ScAu on AlN(10-10) | r2SCAN with HSE06 band edges (remark: this method failed its lab check) | φ_Bn 2.85 eV | φ_Bp 2.76 eV
orthorhombic YCuS2(100)/cubic AlSb(100) interface | r2SCAN+rVV10 | closest atomic contact across the interface 2.24 Å | interface dipole potential -0.48 eV
crystalline Hf3YC4 on amorphous Al2O3 with 7 O/nm² between them | r²SCAN (remark: a learned potential made the glass; this method failed its lab check) | EWF 4.122 eV
amorphous SiO0.8N0.8/InGaP2 interface | r²SCAN (remark: a learned potential made the glass; this method failed its lab check) | volumetric mass density of the gate dielectric 2.489 g/cm³ | ε_∞ of the gate dielectric 2.884
ErS on GaN(000-1) | r²SCAN | interfacial energy σ 0.61 J m-2
Ti(10-11) contact to ML α-In2Se3 (octahedral In down) | r2SCAN+rVV10 with HSE06 band edges (remark: the sheet didn't stay whole; this method failed a lab check: a barrier's change between two contacts, against spectra) | φ_Bn 0.104 eV | φ_Bp 1.433 eV
tetragonal NbO2(100) deposited on SiC(110) [F-43m] | r2SCAN+rVV10 with HSE06 band edges | valence band offset E_v(NbO2) − E_v(SiC) -0.11 eV | conduction band offset E_c(NbO2) − E_c(SiC) -0.82 eV
cubic Al(111)/rhombohedral Sb2Te2Se(0001) interface | r2SCAN+rVV10 (remark: this method failed a lab check: work of separation) | interfacial work of separation 0.48 J m-2
Zr3Si2 on Ge(111) | r2SCAN with HSE06 band edges | φ_Bn 0.79 eV | φ_Bp -0.14 eV
tetragonal Hf5Te4(110)/tetragonal SrMoO4(001) interface | r2SCAN+rVV10 (remark: this method failed a lab check: work of separation) | interfacial work of separation 0.87 J m-2
tetragonal MnPt(101)/monoclinic CaGa4O7(100) interface | r2SCAN+rVV10 | closest atomic contact across the interface 1.88 Å | interface dipole potential -0.28 eV
Se impurity on the As site at the Pd(001)/GaAs(001) interface, sheet concentration of 0.78×10¹⁴ atoms/cm² | r²SCAN (remark: the reference site may not be converged; an idealized interface; this method failed its lab check on Si and Ge) | dopant energy at the interface relative to that in bulk GaAs -0.85 eV
cubic PaAs(100)/cubic LiAlSi(110) interface | r2SCAN+rVV10 (remark: this method failed a lab check: work of separation) | interfacial work of separation 1.62 J m-2
orthorhombic GeS(100)/cubic AlSb(110) interface | r2SCAN+rVV10 | interfacial work of separation 0.31 J m-2 | closest atomic contact across the interface 2.32 Å | interface dipole potential -0.73 eV
β-Al1.5Ga0.5O3/β-AlIn0.25Ga0.75O3 heterojunction, (001) orientation, at the in-plane lattice constant of β-Al0.75Ga1.25O3 | a dielectric-dependent hybrid + SOC (remark: this method failed a lab check: barrier for holes) | valence band offset E_v(β-Al1.5Ga0.5O3) − E_v(β-AlIn0.25Ga0.75O3) -0.194 eV
trigonal PtTe2(0001)/cubic TiRu(100) interface | r2SCAN+rVV10 | interfacial work of separation 2.18 J m-2 | closest atomic contact across the interface 2.63 Å | ΔΦ (PtTe2 relative to TiRu) 0.42 eV